Calculated properties

Within DD-PBE0 on HSE06 geometries, C on B's site next to C on B's site in BN in F-43m (charge -1, spin 1/2, about C1 symmetry, nucleus: B with 4 N at 1.55 to 1.61 Å, 2.65 Å from the atom with the most spin) (remark: this charge is never the stable one) is found to have a ¹¹B Fermi contact term A<sub>iso</sub> of 18.0 MHz, a b(¹¹B) (A∥ = a + 2b) of 1.95 MHz and an integrated spin magnetization in the atom's Voronoi volume of 0.016 electrons.